Simulation summary

DFT-r2SCAN gives orthorhombic NaGaTe2 (space group Pna21, No. 33) a heat of formation of -0.71 eV per atom.
DFT-r2SCAN predicts that tetragonal LiCu5AgBe3 (space group P4mm, No. 99) has a heat of formation of -0.06 eV per atom.
r²SCANh predicts that BiMgO3 (space group R3) has a heat of formation of -1.79 eV per atom.
r²SCAN+U gives KVO3 (space group Pbcm) a heat of formation of -2.43 eV per atom. Measurements on it find a formation enthalpy of -1170 kJ/mol (orthorhombic).
DFT-HSE06 gives orthorhombic PbO2 (plumbic oxide) (space group Pnma, No. 62) a heat of formation of -0.65 eV per atom. Experimentally, PbO2 (tetragonal, P42/mnm) has a formation enthalpy of -277 kJ/mol.
DFT-r2SCAN gives tetragonal CaCo2Cu2 (space group I4/mmm, No. 139) a heat of formation of 0.28 eV per atom.
DFT-r2SCAN gives tetragonal Dy3ZrNi4B16 (space group I-4m2, No. 119) a heat of formation of -0.61 eV per atom.
r²SCAN+rVV10 gives AgAuHg (space group I4mm) a heat of formation of 0.01 eV per atom.
DFT-r2SCAN gives CdGaSbTe (space group R3m) a heat of formation of -0.36 eV per atom.
DFT-HSE06 predicts that rhombohedral Mg2AlTaO6 (space group R3, No. 146) has a heat of formation of -2.96 eV per atom.
DFT-r2SCAN gives tetragonal MnCu3 (space group I4/mmm, No. 139) a heat of formation of -0.02 eV per atom.
DFT-r2SCAN gives Y3Rh (space group Pnma) a heat of formation of -0.52 eV per atom.